DFT results

Calculations on the $\mathrm{As_{O}}$ defect in alpha-quartz O$_{2}$Si (P3$_{2}$21) (defect charge of -1) with r²SCAN (remark: such values missed their lab check) yield a ΔE$_{B}$(O 1s) w.r.t. perfect bulk (initial-state approx., 1 atom, 3.2 Å from defect center) of -0.99 eV, an initial-state O 1s core-level shift (CLS) in binding energy vs. pristine bulk, mean over 2 atoms 3.3 Å from the defect centre of -1.19 eV, an O 1s binding energy shift from the defect-free crystal in the initial-state approximation, for one atom 3.4 Å from the defect centre (lower value of 2 site types at this distance) of -0.97 eV, an initial-state chemical shift of the oxygen 1s binding energy, referenced to the perfect lattice, for the atom with the higher value of 2 distinct kinds lying 3.4 Å from the centre of the defect of -0.77 eV and a ΔE$_{B}$(O 1s) w.r.t. perfect bulk (initial-state approx., 1 atom, 4.7 Å from defect center) of -1.01 eV.

Calculations on C on Al's site next to a vacancy of O in alpha-Al2O3 (R-3c) (charge +1) with r²SCAN (remark: such values missed their lab check) yield an initial-state O 1s core-level shift (CLS) in binding energy vs. pristine bulk, mean over 2 atoms 1.9 Å from the defect centre of 2.37 eV, an O 1s BE shift vs. the defect-free crystal in the initial-state approximation (single atom 2.6 Å from the defect centre, 3rd highest in value of 3 environments at this distance) of -0.82 eV, an initial-state O 1s core-level binding energy shift relative to the pristine crystal for an atom 2.6 Å from the defect center (2nd highest value among 3 inequivalent site types at that distance) of 0.62 eV, an average O 1s BE shift vs. the defect-free crystal in the initial-state approximation (2 atoms 2.6 Å from the defect centre, highest-valued of 3 groups at this distance) of 0.74 eV, a ΔE$_{B}$(O 1s) w.r.t. perfect bulk (initial-state approx., 1 atom, 2.7 Å from defect center) of -0.89 eV and an O 1s binding energy shift from the defect-free crystal in the initial-state approximation, for one atom 3.1 Å from the defect centre (lower value of 2 site types at this distance) of 0.74 eV.

Calculations on the $\mathrm{N_{O}}$-$\mathrm{Zr_{In}}$ associate in bixbyite In$_{2}$O$_{3}$ (Ia$\bar{3}$) (charge state 0, at the In site coordinated by 6 O at 2.13–2.23 Å) with r²SCAN (remark: such values missed their lab check) yield an O 1s binding energy shift from the defect-free crystal in the initial-state approximation, for one atom 3.6 Å from the defect centre (lower value of 2 site types at this distance) of -0.23 eV, an initial-state chemical shift of the oxygen 1s binding energy, referenced to the perfect lattice, for the atom with the higher value of 2 distinct kinds lying 3.6 Å from the centre of the defect of -0.02 eV and a ΔE$_{B}$(O 1s) w.r.t. perfect bulk (initial-state approx., 1 atom, 4.4 Å from defect center) of -0.11 eV.

Calculations on the $\mathrm{N_{O}}$-$\mathrm{Sn_{Ga}}$ associate in monoclinic GaInO$_{4}$Zn (P2/m) (row-ordered Ga/Zn, charge state 0, at the O site coordinated by 2 Ga (1.88–2.15 Å) and 2 Zn (1.97 Å)) with r²SCAN (remark: such values missed their lab check) yield an initial-state O 1s core-level shift (CLS) in binding energy vs. pristine bulk, mean over 2 atoms 4.0 Å from the defect centre of -0.04 eV and an initial-state O 1s core-level shift (CLS) in binding energy vs. pristine bulk, mean over 2 atoms 4.6 Å from the defect centre of -0.07 eV.

With r²SCAN, we obtain for a vacancy of Zr next to interstitial H in monoclinic ZrO2 (P21/c) (charge -3) (remark: such values missed their lab check) a ΔE$_{B}$(O 1s) w.r.t. perfect bulk (initial-state approx., 1 atom, 1.5 Å from defect center) of -0.11 eV, a ΔE$_{B}$(O 1s) w.r.t. perfect bulk (initial-state approx., 1 atom, 1.9 Å from defect center) of -1.06 eV, a ΔE$_{B}$(O 1s) w.r.t. perfect bulk (initial-state approx., 1 atom, 2.3 Å from defect center) of -1.07 eV, a ΔE$_{B}$(O 1s) w.r.t. perfect bulk (initial-state approx., 1 atom, 2.6 Å from defect center) of -1.00 eV, a ΔE$_{B}$(O 1s) w.r.t. perfect bulk (initial-state approx., 1 atom, 2.7 Å from defect center) of -1.10 eV and a ΔE$_{B}$(O 1s) w.r.t. perfect bulk (initial-state approx., 1 atom, 2.8 Å from defect center) of -1.17 eV.

With r²SCAN, we obtain for the $\mathrm{W_{Hf}}$-$\mathrm{O_{i}}$ associate in monoclinic ordered Hf$_{0.5}$Zr$_{0.5}$O$_{2}$ (Pc) (polar orthorhombic phase, alternating Hf/Zr (001) layers, charge state 0, O site coordinated by 2 Hf (2.04–2.13 Å) and 1 Zr (2.17 Å)) (remark: such values missed their lab check) an initial-state chemical shift of the oxygen 1s binding energy, referenced to the perfect lattice, for the atom with the higher value of 2 distinct kinds lying 3.0 Å from the centre of the defect of 0.19 eV, a ΔE$_{B}$(O 1s) w.r.t. perfect bulk (initial-state approx., 1 atom, 3.1 Å from defect center) of 0.02 eV, a ΔE$_{B}$(O 1s) w.r.t. perfect bulk (initial-state approx., 1 atom, 3.2 Å from defect center) of -0.80 eV, a ΔE$_{B}$(O 1s) w.r.t. perfect bulk (initial-state approx., 1 atom, 3.4 Å from defect center) of 0.29 eV and a ΔE$_{B}$(O 1s) w.r.t. perfect bulk (initial-state approx., 1 atom, 3.6 Å from defect center) of -0.10 eV.

Calculations on the $\mathrm{In_{Hf}}$ defect in monoclinic HfO$_{2}$ (P2$_{1}$/c) (defect charge of -1) with r²SCAN (remark: such values missed their lab check) yield a ΔE$_{B}$(O 1s) w.r.t. perfect bulk (initial-state approx., 1 atom, 2.4 Å from defect center) of -0.49 eV and a ΔE$_{B}$(O 1s) w.r.t. perfect bulk (initial-state approx., 1 atom, 3.6 Å from defect center) of -0.21 eV.

Calculations on the $\mathrm{As_{Zn}}$ defect in wurtzite OZn (P6$_{3}$mc) (defect charge of +3) with r²SCAN (remark: such values missed their lab check) yield an initial-state O 1s core-level shift (CLS) in binding energy vs. pristine bulk, mean over 4 atoms 1.7 Å from the defect centre of 3.01 eV and a ΔE$_{B}$(O 1s) w.r.t. perfect bulk (initial-state approx., 1 atom, 3.2 Å from defect center) of 1.33 eV.